First-principles data

| Compound | Space group | Case | Functional | Remark | Result |
|---|---|---|---|---|---|
| Ti4As3 | I-43d | Ga substituting for As, 1 in 12 | PBEsol | - | density of states within about 0.4 eV of the Fermi energy 0.728 states/eV per atom |
| Pd3As | P1 | neutral As vacancy, 32-atom cell, Pd-rich | HSE06 | doubtful: it includes the strain energy of another functional's geometry | formation enthalpy 0.68 eV |
| Pb$_2$CdSnTe$_4$ | P4mm | Te-site Cl (next to 1 Cd, 1 Pb and 4 Sn), 1 in 16 | LDA | - | density of states within about 0.4 eV of the Fermi energy 0.135 states/eV per atom |
| VOF$_2$ | P2$_1$/c | O-site Cl, 1 in 8 | PBEsol+U | - | total spin moment per cell 9 μ_B; max. atomic spin moment m$_s$ 1.675 μ_B |